Within r2SCAN+rVV10 with HSE06 band edges, interstitial Li in WO(P2O7) (C2/m) (remark: further charges may be stable) is found to have a (+1/0) donor level above the valence band of 2.60 eV and a (+1/0) donor level below the conduction band of 0.99 eV.
Within r2SCAN+U, the triclinic V2NiTe2O10 (0 1 0) surface (P-1) (Te-terminated, with O beneath) is found to have a local moment on the nickel atoms nearest the surface of 1.68 μB.
the tetragonal Mn2PrSi2 (1 0 1) surface (I4/mmm) (Mn-terminated, with Si beneath) was studied in r2SCAN meta-GGA, where its workfunction equals 4.13 eV.
Within r2SCAN+rVV10 with HSE06 band edges, a Pm_Zr center in tetragonal ZrOTe (P4/nmm) (under the most favorable growth conditions for the defect) is found to have a formation energy in the 0 charge state with the Fermi level at the valence band maximum of 1.00 eV and a formation energy in the -1 charge state with the Fermi level at the valence band maximum of 1.02 eV.
Within HSE06 hybrid DFT, N on O's site in LaZnPO (P4/nmm) is found to have a (0/-1) acceptor level above the valence band of 0.02 eV and a (0/-1) acceptor level below the conduction band of 1.42 eV.
Within r2SCAN with HSE06 band edges, a Co_Sn center in scrutinyite-type tin(IV) oxide (remark: further charges may be stable) is found to have a number of singly occupied orbitals in the +2 charge state of 3, a number of singly occupied orbitals in the +1 charge state of 2 and a number of singly occupied orbitals in the 0 charge state of 1.
3R-molybdenum(IV) selenide was studied in r2SCAN+rVV10, where its closest Mo–Se contact distance equals 2.53 Å.
A V_O^0 center (on the site with bonds of Hf 2.14, Hf 2.16, Hf 2.24, Hf 2.25 Å) in hafnium(IV) oxide (HfO2) (monoclinic, q = 0) was studied in r2SCAN meta-GGA (remark: this method missed its lab check), where its E_f relative to half a free O2 molecule equals 6.76 eV.
Within r2SCAN with HSE06 band edges, a V_Lu center in M-fergusonite lutetium orthoniobate (remark: further charges may be stable) is found to have a number of singly occupied orbitals in the +2 charge state of 1, a number of singly occupied orbitals in the +1 charge state of 2, a number of singly occupied orbitals in the 0 charge state of 1, a number of singly occupied orbitals in the -1 charge state of 0.00 and a number of singly occupied orbitals in the -3 charge state of 0.00.
Within r2SCAN meta-GGA, the orthorhombic Ir2NbScSb2 (0 0 1) surface (Pmn21) (terminated by half a layer of Ir, with Ir and NbSb beneath) is found to have a workfunction of 3.93 eV.
the orthorhombic CrNb3B7 (1 0 0) surface (Cmcm) (CrNb3B7-terminated, with CrNb3B7 beneath) was studied in r2SCAN meta-GGA, where its Cr surface-atom displacement along the outward normal, referenced to the slab center equals 0.15 Å.
the rhombohedral Fe5NiO8 (10-11) surface (R-3m) (terminated by half a layer of Fe, with Fe and 4 O beneath) was studied in r2SCAN meta-GGA, where its specific surface energy equals 1.64 J/m^2.